crystal & symmetry & system & method & remark & result \\
\hline
Dy₂O₃ & Ia3̄, no. 206 & point defect Niᵢ, chemical potentials referenced to the elemental phases & rev-vdW-DF2 with HSE06 band edges & a lower state may be missing; the guest's 4f shell is frozen; not checked against measurements & formation energy with Fermi level in mid gap 2.54 eV; most stable charge with Fermi level in mid gap 1 e \\
BiSbTe3 & P2/m & Sn on Te's site, an ordered alloy, on the 2n site with 1 Sb + 2 Bi neighbours at a mean 3.04 Å, with the pure elements as reservoirs & r2SCAN+rVV10 with HSE06 band edges & an unsure finite-size correction; not checked against measurements & formation energy with Fermi level in mid gap 1.10 eV; most stable charge with Fermi level in mid gap -2 e \\
Al₈SbAs₇ & F4̄3m, no. 216 & point defect Zr_Al, ordered alloy, 16e site, 4 As neighbours at a mean 2.48 Å, pure elements as reservoirs & rev-vdW-DF2 with HSE06 band edges & not checked against measurements & formation energy with Fermi level in mid gap 0.83 eV; most stable charge with Fermi level in mid gap 1 e \\
As₂Se₃ & C2/m, no. 12 & point defect Coᵢ, chemical potentials referenced to the elemental phases & rev-vdW-DF2 with HSE06 band edges & a lower state may be missing; not checked against measurements & formation energy with Fermi level in mid gap 0.77 eV; most stable charge with Fermi level in mid gap 1 e \\
B₄C & Cm, no. 8 & point defect Liᵢ, chemical potentials referenced to the elemental phases & r2SCAN with HSE06 band edges & a lower state may be missing; not checked against measurements & formation energy with Fermi level in mid gap 0.73 eV; most stable charge with Fermi level in mid gap 1 e \\
AlGa₇As₈ & F4̄3m, no. 216 & point defect P_Ga, ordered alloy, Wyckoff position 4a, coordinated by 4 As at an average distance of 2.46 Å, chemical potentials referenced to the elemental phases & HSE06 & not checked against measurements & formation energy with Fermi level in mid gap 2.73 eV; most stable charge with Fermi level in mid gap 1 e; formation energy with Fermi level at valence band top (charge +2) 1.26 eV; formation energy with Fermi level at valence band top (charge +1) 1.99 eV; formation energy with Fermi level at valence band top (charge 0) 3.03 eV \\
tetragonal perovskite TiBaO₃ & - & point defect Se_O, substitution at the 1b Wyckoff site, 2-fold coordinated by titanium, mean distance 2.05 Å, chemical potentials set to those of the pure elements & rev-vdW-DF2 with HSE06 band edges & the perfect host is probably unstable at 0 K; not checked against measurements & formation energy with Fermi level in mid gap 5.72 eV; most stable charge with Fermi level in mid gap 0.00 e \\
stibnite Sb₂S₃ & Pnma, no. 62 & point defect Ag_Sb, at the 4c position, 6 × S at ⟨d⟩ = 2.84 Å, Δμ = 0 for every species exchanged, relative to its elemental phase & r2SCAN+rVV10 with HSE06 band edges & a lower state may be missing; not checked against measurements & formation energy with Fermi level in mid gap 0.74 eV; most stable charge with Fermi level in mid gap -2 e \\